Computed values

Q: What does r²SCAN + spin-orbit coupling give for CrRh₉Pt₂ intermetallic in P4/mmm?
A: The magnetic anisotropy constant K is 0.17 MJ/m³ and the E_MCA is 0.18 meV per magnetic atom.

Q: What does r²SCAN+U give for CoP₂O₇ in P2₁?
A: The mass per unit volume is 3.36 g/cc.